Simulation summary

Na2LiPO4 (Cmc21)
functional: r2SCAN
volume: 12.0 Å³ per atom

CaC4 (R-3m)
functional: r2SCAN+rVV10
net moment: 0.00 μB per atom

cubic Au3CsS4Ti (P-43m)
functional: r2SCAN+rVV10
volume: 26.3 Å³ per atom

monoclinic Ba2BiLaO6 (C2/m)
functional: HSE06
computed least direct gap: 3.70 eV
lab value: optical gap = 1.77 eV (monoclinic double perovskite, powder, diffuse reflectance)

NiCo2FeSe4 (I-4)
functional: r2SCAN
volume: 20.7 Å³ per atom

Mn2FeCl6 (Pbcn)
functional: r2SCAN+U+rVV10
density: 3.27 g/cm³
energy above competing phases: 15 meV/atom

orthorhombic Sc3Si8Zr (Pmm2)
functional: r2SCAN
bulk modulus: 100 GPa

rhombohedral AlLi6 (R-3m)
functional: PBE
net moment: 0.00 μB per atom

double perovskite Ba2MoNiO6
functional: r2SCAN
density: 6.69 g/cm³
energy above competing phases: -24 meV/atom
cohesive energy: 5.66 eV/atom

ZrCoP (Pnma)
functional: PBE
density: 7.18 g/cm³
cohesive energy: 6.08 eV/atom
states at Fermi level: 0.16 per eV per atom

tetragonal CaO2 (I4/mmm)
functional: r2SCAN+rVV10
energy of formation: -2.15 eV per atom
lab value: formation enthalpy = -157.5 kcal/mol, or -2.277 eV/atom

tetragonal CoGe2Ta6 (I4/mcm)
functional: PBE
net moment: 0.00 μB per atom

monoclinic B2O5V2 (P2_1)
functional: r2SCAN+U
energy of formation: -2.45 eV per atom

monoclinic AuBrO (P2_1/c)
functional: r2SCAN+D4
computed excess of a free layer's least direct gap over its band gap: 0.00 eV
depth of a free layer's highest filled level below the vacuum's: 7.07 eV
step in the vacuum level across a free layer: 0.00 eV
computed excess of a free layer's band gap over the crystal's: 0.13 eV
net moment of a free layer: 0 μB per nm²

monoclinic As2Ba2Co (C2/m)
functional: r2SCAN+rVV10
energy of formation: -0.93 eV per atom

orthorhombic B4Co3Ni (Pmm2)
functional: r2SCAN
shear modulus: 152 GPa
Young's modulus: 391 GPa

SrB2O4 (C2/c)
functional: r2SCAN+rVV10
energy of formation: -2.95 eV per atom

AuCu3-type LuPt3
functional: PBE
shear modulus: 79.6 GPa
Young's modulus: 208 GPa

trigonal F6MnPd2 (P-31m)
functional: HSE06
computed band gap: 2.80 eV

cubic spinel Al2S4Zn
functional: PBEsol
net moment: 0.00 μB per atom

orthorhombic BaCaPt (Pnma)
functional: r2SCAN
density: 6.71 g/cm³
energy above competing phases: 31 meV/atom
cohesive energy: 4.00 eV/atom
states at Fermi level: 0.32 per eV per atom

hexagonal AsGeH3O6 (P6_3)
functional: r2SCAN+rVV10
volume: 8.8 Å³ per atom

CmBO3 (Pnma)
functional: PBE+U
electronic permittivity: 3.92
lowest optical vibration at Γ: -28 cm⁻¹
highest vibration at Γ, with the longitudinal shift: 1365 cm⁻¹

LuNiSi (P-62m)
functional: r2SCAN
density: 9.26 g/cm³
cohesive energy: 5.31 eV/atom
states at Fermi level: 0.31 per eV per atom